DFT results

compound & symmetry & theory & volume [Å³/atom] \\
\hline
rhombohedral YNi4SnAl2 & R-3m & LDA & 14.7 \\